Simulation summary

Within HSE06, rhombohedral K4CdBi2(11-20) (R-3m, #166) (12.2 Å thin film) is found to have an electron affinity χ of 2.52 eV.
Within PBEsol, a (100) film of PdCu3 (about 7 Å thick) is found to have an a of 3.691 Å, a cell parameter along the b axis of 7.168 Å, an avg. NN distance r_NN of 2.524 Å and a vertical distance between the top and bottom atoms of 5.574 Å.
Within optB86b-vdW, trigonal SrSiV2O8 (P-3, #147) (remark: doubtful: it includes the strain energy of another functional's geometry) is found to have an enthalpy of formation of -2.79 eV atom⁻¹.
Within r2SCAN, the (10-10) surface of TaWGe (P-62m) (18.3 Å film) is found to have an avg. NN distance r_NN of 2.594 Å, a separation of the film's two opposite outermost atomic planes of 16.60 Å and a closest atom–atom distance of 2.464 Å.
Within r2SCAN, the (001) surface of CoPtSi2 (P21) (4.7 Å film) is found to have a mean density of states in a window of roughly ±0.2 eV centred on E_F of 0.458 states/eV per atom.
Within rMS-RPBEl, trigonal HfSn2S3Se3 (P3m1, #156) is found to have a calculated largest spacing between adjacent energy levels near the Fermi level of 0.825 eV and a calculated energy of the lowest unoccupied state relative to the highest occupied state of 0.825 eV.
Se substituting for O in anatase TiO2 (I41/amd, #141) (1-in-20 replacement) was studied in r2SCAN, where its calculated largest spacing between adjacent energy levels near the Fermi level equals 1.235 eV and its calculated energy of the lowest unoccupied state relative to the highest occupied state equals 1.235 eV. Measurements on undoped TiO2 (anatase, I41/amd) find a band gap of 3.2 eV.
Al substituting for Ge in orthorhombic Cs2GeP2 (Ibam, #72) (1-in-6 replacement) was studied in r2SCAN, where its a equals 7.558 Å, its cell parameter along the b axis equals 14.36 Å, its c equals 6.391 Å, its avg. dopant–NN distance (4 neighbors) equals 2.405 Å and its relative change in mean atomic volume equals 0.035 %.
orthorhombic BaCoSi2(100) (Pmmn, #59) (3.9 Å thin film) was studied in r²SCAN+rVV10, where its surface formation energy equals 1.25 J m-2.
The (100) surface of Fe3PtNi2 (Pmma) (7.3 Å film) was studied in BEEF-vdW, where its mean density of states in a window of roughly ±0.2 eV centred on E_F equals 0.969 states/eV per atom, its spin polarization ratio near the Fermi energy equals -69.32 % and its largest atomic spin magnetic moment equals 3.029 μ_B.
Within HSE06, As substituting for Al in hexagonal AgAlO2 (P63/mmc, #194) (5.56% As-doped) is found to have an a of 2.907 Å, a c of 12.24 Å, an avg. dopant–NN distance (6 neighbors) of 2.087 Å and a relative change in mean atomic volume of 1.551 %.
tetragonal Pd2AuGa2(100) (P4/mbm, #127) (7.1 Å thin film) was studied in r2SCAN, where its surface formation energy equals 1.34 J m-2.
tetragonal Cs2OsO2Cl4(100) (I4/mmm, #139) (14.4 Å thin film) was studied in HSE06, where its surface formation energy equals 0.09 J m-2.
monoclinic ZnCd4S2Te3 (Cm, #8) was studied in PBEsol, where its volume per atom equals 29.0 Å3/atom.
Within HISS, neutral antisite Sn on the Au sublattice in triclinic AuCuNi3Sn2 (P1, #1) (35-atom simulation cell) is found to have a mean density of states in a window of roughly ±0.4 eV centred on E_F of 0.384 states/eV per atom.
Within SevenNet-0 (machine-learned potential), a neutral missing vanadium atom in a sheet of HfVS2Se2 (36 atoms per supercell, pure elements as reference) is found to have a formation energy E_f of 3.50 eV.
Ti substituting for V (13-fold site) in a sheet of V3S2 (16.7% Ti) was studied in LDA (remark: doubtful), where its work function equals 4.53 eV.
Within PBEsol, Cs2SrZn2S4 (C2/m) (remark: doubtful) is found to have a hole effective mass (harmonic mean over directions) of 0.818 m₀.
A free-standing 2D crystal of monoclinic ZrTeSe4 (P2/m, #10) (2-layer stack) was studied in mTASK, where its electron affinity χ equals 4.17 eV.
Within r²SCAN+rVV10, Sb substituting for Mo in hexagonal TiMo2TaS8 (P-6m2, #187) (1-in-6 replacement) is found to have an energy of substitution of 4.84 eV.
Within r2SCAN, N substituting for O (4-fold site) in rhombohedral SrNi2As2O8 (R-3, #148) (1-in-32 replacement) is found to have an a of 4.931 Å, a c of 22.39 Å, a mean dopant–nearest-neighbour distance of 1.757 Å and a relative change in mean atomic volume of 0.427 %.
Neutral antisite Ni on the Pt sublattice in tetragonal RuPtNiAl3 (P4mm, #99) (24-atom simulation cell) was studied in r2SCAN, where its mean density of states in a window of roughly ±0.4 eV centred on E_F equals 0.313 states/eV per atom.
Cl substituting for Se in tetragonal Al2TeSe4 (I4/m, #87) (1-in-16 replacement) was studied in r2SCAN, where its energy of substitution equals -0.03 eV.
Within r2SCAN, monoclinic RuRh2Pt6 (C2/m, #12) is found to have a closest atom–atom distance of 2.717 Å.
Within rigid-ion Morse (force field), monoclinic Ti2SiO6 (Cc, #9) (remark: doubtful) is found to have a formation energy referenced to the C2/c phases of SiO2 and TiO2 of 13.87 meV/atom.
Within PBE0, K substituting for Cs (10-fold site) in tetragonal Cs3MnF7 (P4/mbm, #127) (1-in-12 replacement) is found to have a calculated largest spacing between adjacent energy levels near the Fermi level of 5.020 eV, a calculated energy of the lowest unoccupied state relative to the highest occupied state of 5.020 eV, a total magnetization of the cell of 12 μ_B and a largest atomic spin magnetic moment of 2.657 μ_B.
Within GAM, Mn substituting for Mg in MgCN2 (R-3m) (1 in 8) is found to have an energy of substitution of 1.20 eV.
orthorhombic Zr5TiZn6(010) (Cmmm, #65) (6.9 Å thin film) was studied in r²SCAN+rVV10, where its surface formation energy equals 2.02 J m-2.
Within SG4, orthorhombic Ni10Si2SeS3 (Amm2, #38) is found to have a mean density of states in a window of roughly ±0.4 eV centred on E_F of 0.565 states/eV per atom.
The (11-20) surface of Al2AsSb (P3m1) (10.4 Å film) was studied in PBEsol, where its surface formation energy equals 0.56 J m-2.
tetragonal Cu2Ge(100) (P4/nmm, #129) (9.2 Å thin film) was studied in r2SCAN, where its work function equals 4.72 eV.
Within LDA, the neutral C interstitial in hexagonal Ba2PtCuSb2 (P-6m2, #187) (24-atom simulation cell) is found to have a mean density of states in a window of roughly ±0.4 eV centred on E_F of 0.355 states/eV per atom.